Computed values

We ran MACE-MPA-0 (machine-learned potential) on the LiMgN (110) surface in F-43m (film 3.5 angstroms in thickness) and found that its surface energy σ is 1.10 J/m^2.
When the Sc3Ru2Al (110) surface in P4/mmm (film 9.1 angstroms in thickness) is calculated with HSE06 hybrid DFT (remark: doubtful: it includes the strain energy of another functional's geometry), the surface energy σ is 1.93 J/m^2.
We ran r2SCAN meta-GGA on the (100) surface of TiNiCu2 in P4/nmm (9.2 Å film) and found that its surface energy σ is 2.33 J/m^2.
When the SrIrSi (001) surface in P2_13 (film 12.9 angstroms in thickness) is calculated with SOGGA (remark: doubtful: it includes the strain energy of another functional's geometry), the surface energy σ is 1.13 J/m^2.
We ran r2SCAN meta-GGA on the RhNiCu2 (11-20) surface in R-3m (film 7.7 angstroms in thickness) and found that its surface energy σ is 2.07 J/m^2.
We ran r²SCAN+SOC on the ScAuAg (110) surface in I4mm (film 5.0 angstroms in thickness) (remark: doubtful: it includes the strain energy of another functional's geometry) and found that its surface energy σ is 1.18 J/m^2.
When the (100) surface of Ag3Al in C2/m (4.0 Å film) is calculated with PET-OMAD-S (machine-learned potential), the surface energy σ is 1.20 J/m^2.
We ran SCAN+rVV10 on the BaMg3 (0001) surface in P6_3/mmc (film 10.7 angstroms in thickness) (remark: doubtful: it includes the strain energy of another functional's geometry) and found that its surface energy σ is 0.55 J/m^2.
We ran r2SCAN meta-GGA on the (110) surface of Sr2Mn2SnO8 in C2/m (15.5 Å film) and found that its surface energy σ is 0.89 J/m^2.
We ran MS2 on the B-Ta2O5 (001) surface (film 8.0 angstroms in thickness) (remark: doubtful: it includes the strain energy of another functional's geometry) and found that its surface energy σ is 1.59 J/m^2.
We ran r2SCAN meta-GGA on the Sr3Cu4Al2 (110) surface in C2/m (film 12.0 angstroms in thickness) and found that its surface energy σ is 0.97 J/m^2.
When the Rb2CuCl2Br2 (001) surface in Cmce (film 10.7 angstroms in thickness) is calculated with r2SCAN meta-GGA, the surface energy σ is 0.16 J/m^2.
When the (100) surface of LiEuO2 in Pnma (11.3 Å film) is calculated with HSE06 hybrid DFT (remark: doubtful: it includes the strain energy of another functional's geometry), the surface energy σ is 1.15 J/m^2.
When the LaYRuPd (110) surface in F-43m (film 7.4 angstroms in thickness) is calculated with r²SCAN+SOC, the surface energy σ is 1.13 J/m^2.
When the (11-20) surface of HgZn2S3 in R3m (3.9 Å film) is calculated with r²SCAN+SOC (remark: doubtful: it includes the strain energy of another functional's geometry), the surface energy σ is 0.29 J/m^2.
We ran DFT (PBEsol) on the SrPd2In (10-10) surface in P6_3/mmc (film 7.9 angstroms in thickness) and found that its surface energy σ is 1.16 J/m^2.